Calculated properties

According to GGA-PBEsol, Ge$_2$Bi$_2$Te$_5$ (Cm) (+2% biaxial strain parallel to (010)) has a computed minimum direct energy gap of 0.423 eV.

At the r²SCAN level, Ga2AlAs2Sb (Imm2) shows a longest Sb–neighbour distance in the first coordination sphere of 2.625 Å.

According to PET-MAD-S 1.6 (machine-learned potential), Sn$_2$CSi (P$\bar{4}$m2) (remark: without LO-TO splitting) has a highest Γ-point phonon frequency of 526 cm⁻¹.

At the PET-MAD-S 1.6 (machine-learned potential) level, InB2AsSb2 (I-4m2) shows a bulk elastic modulus of 50 GPa.

At the HSE06@PBE level, ordered CdSe$_{0.5}$Te$_{0.5}$ (P$\bar{4}$m2) (ε$_{biax}$ = +3% in the (001) plane, all other strains zero) shows a computed minimum direct energy gap of 1.099 eV.

At the GGA-PBEsol level, Dion–Jacobson layered perovskite Nb$_2$LaCsO$_7$ (+2.25% strain applied along the [001] axis) shows a ΔE vs. the undeformed cell of 1.586 meV per atom and a uniaxial normal stress (compression negative) of 1.604 GPa.

According to PBE+D3, monoclinic dicopper tin trisulfide (+0.8% biaxial strain parallel to (100)) has a ΔE vs. the undeformed cell of 1.123 meV per atom and a ⟨σ$_∥$⟩ (tension positive) of 1.094 GPa.

At the DFT-LDA level, AlNiMo$_3$Nb$_3$ (Pmm2) shows a cell volume per atom of 15 Å^3/atom.

At the PET-OMat-S (machine-learned potential) level, CdPbSeTe (R3m) (+2.4% biaxial strain parallel to (10$\bar{1}$0)) shows a cell volume per atom of 31 Å^3/atom.

When unstrained AlP (F-43m) is measured, the smallest direct gap is 3.55 eV (300 K). At the GW (G₀W₀@PBE) level, zinc-blende AlP (F-43m) (+1.6% uniaxial strain along [110], other dimensions held) shows a computed minimum direct energy gap of 3.924 eV.

At the MACE-MPA-0 (machine-learned potential) level, PrPd2Sb2 (I4/mmm) shows a cell volume per atom of 23 Å^3/atom.

At the GFN1-xTB (tight binding) level, W3MoSe8 (P-6m2) (-1% biaxial strain in the (0001) plane) shows a cell volume per atom of 19 Å^3/atom.